1. VSi2 [P6222], free-standing 1.07 nm thick (10-11) film, 23 atomic layers, both faces Si-terminated and cut 0.60 Å above the next Si layer, 300 K, current along [1-210]: PBEsol on rescaled r2SCAN geometries (remark: not checked against measurements; functionals differ widely on its moments) ballistic conductance per unit width 3.71 G₀/nm, ballistic Landauer conductance per cross-sectional area G/A 0.268 ×10¹⁵ S/m², bulk-normalized ballistic conductance per area 0.623, electrical conductivity normalized to the bulk value for the same constant relaxation time 0.361
2. AuAl2 [Fm-3m], free-standing (111) nanofilm (thickness 0.69 nm), atomic layers: 6, termination: Al on Au (both faces), unrelaxed first interlayer spacing: 0.87 Å, temperature: 300 K, current direction: [10-1]: PBEsol on rescaled r2SCAN geometries (remark: not checked against measurements) ballistic conductance per unit width at E − E_F = -0.2 eV 6.97 G₀/nm, ballistic conductance per unit width at E − E_F = -0.1 eV 6.30 G₀/nm, ballistic conductance per unit width at E − E_F = +0.1 eV 7.81 G₀/nm, ballistic conductance per unit width at E − E_F = +0.2 eV 6.78 G₀/nm
3. OsAl [Pm-3m], free-standing (100) nanofilm (thickness 1.95 nm), 13 atomic layers thick, Al-terminated top and bottom, current in the [010] direction at 300 K: r²SCAN (remark: not checked against measurements) ballistic conductance per unit width 26.2 G₀/nm, ballistic Landauer conductance per cross-sectional area G/A 1.04 ×10¹⁵ S/m², bulk-normalized ballistic conductance per area 0.828, electrical conductivity normalized to the bulk value for the same constant relaxation time 0.726
4. TaC [Fm-3m], free-standing (100) nanofilm (thickness 2.9 nm), at 300 K, for charge transport in the [011] direction in a slab of 13 atomic planes: r²SCAN (remark: not checked against measurements) ballistic conductance per unit width 38.1 G₀/nm, ballistic Landauer conductance per cross-sectional area G/A 1.02 ×10¹⁵ S/m², bulk-normalized ballistic conductance per area 0.947, electrical conductivity normalized to the bulk value for the same constant relaxation time 0.884